Computed values

Al substituting for Si at the (114)[1-10] symmetric tilt grain boundary in C11b MoSi2, one solute atom per 0.81 nm²
functional: RPBE
remark: not checked against measurements
segregation energy from a substitutional site in bulk MoSi2 (negative if bound) (most stable site): -0.08 eV